Simulation summary

crystal	case	functional	remark	log10 of the net rate per site in s⁻¹ at 150 °C, ignoring competing reactions	log10 of the net rate per site in s⁻¹ at 250 °C, ignoring competing reactions	log10 of the net rate per site in s⁻¹ at 350 °C, ignoring competing reactions
non-crystalline SiO2 with 4.1 surface OH groups per square nanometer	reaction [C2H2N3]* + Hf(NMe2)4 → NMe2* + [C2H2N3]Hf(NMe2)3 (Hf(NMe2)4 = tetrakis(dimethylamido)hafnium) at a full inhibitor layer of 1,2,4-triazole (bound by triazole + OH* → C2H2N3* + H2O; 3.4 per nm²), 1.45 nm² cell, gas at 10 Pa	transition-state theory on ωB97M-V//r2SCAN+rVV10	not checked against measurements; from a constrained structure, not a true saddle; one patch of a glass that a learned potential made; the slab has a lower form; with estimated vibrations	-0.5	-1.4	-1.9
amorphous HfO2 with 6.7 OH per nm²	reaction O-H* + Hf(NMe2)4 → O-Hf(NMe2)3* + HNMe2 (Hf(NMe2)4 = tetrakis(dimethylamido)hafnium) at a full inhibitor layer of methoxytrimethylsilane (bound by SiMe3(OMe) + H* → SiC3H9* + CH4O; 2.5 per nm²), less one molecule per cell,, 1.19 nm² cell, gas at 10 Pa	transition-state theory on ωB97M-V//r2SCAN+rVV10	not checked against measurements; from a constrained structure, not a true saddle; one patch of a glass that a learned potential made; with estimated vibrations	4.1	4.1	4.0
bare Cu(111)	reaction Ru(tmm)(CO)3 → Ru(tmm)(CO)2* + CO* (Ru(tmm)(CO)3 = tricarbonyl(trimethylenemethane)ruthenium) at a full inhibitor layer of diethyl sulfide (bound by Et2S → C4H9S* + ½ H2; 2.7 per nm²), less one molecule per cell,, 1.48 nm² cell, gas at 10 Pa	transition-state theory on optB88-vdW//r2SCAN+rVV10	not checked against measurements; the inhibitors move aside, over an unknown barrier; the product can fall back, so it assumes a further step that takes 1 s; with estimated vibrations	-5.8	-7.2	-8.2
pristine W(110)	reaction HfI4 → HfI3* + I* at a full inhibitor layer of butanethiol (bound by BuSH → C4H9* + S* + ½ H2; 2.7 per nm²), 1.48 nm² cell, gas at 10 Pa	transition-state theory on optB88-vdW//r2SCAN+rVV10	not checked against measurements; from a constrained structure, not a true saddle; the inhibitors move aside, over an unknown barrier; the product can fall back, so it assumes a further step that takes 1 s; the top may be a constrained point on the way into the layer; with estimated vibrations	-0.7	-2.4	-4.3